[r2SCAN] La3CrS6 (Pnnm): Bader partial charge averaged over La sites = 1.91 e, Bader partial charge averaged over Cr sites = 1.42 e, Bader partial charge averaged over S sites = -1.19 e
[r2SCAN] Y3Sc5S8 (R-3m): Bader partial charge averaged over Y sites = 1.73 e, Bader partial charge averaged over Sc sites = 1.62 e, Bader partial charge averaged over S sites = -1.66 e
[r2SCAN+rVV10] CsLi2Cd2Cl7 (I4/mmm): Bader partial charge averaged over Cs sites = 0.88 e, Bader partial charge averaged over Li sites = 0.92 e, Bader partial charge averaged over Cd sites = 1.23 e, Bader partial charge averaged over Cl sites = -0.74 e
[r2SCAN] Nb2MoCr (P4/mmm): Bader partial charge averaged over Nb sites = 0.46 e, Bader partial charge averaged over Mo sites = -0.63 e, Bader partial charge averaged over Cr sites = -0.29 e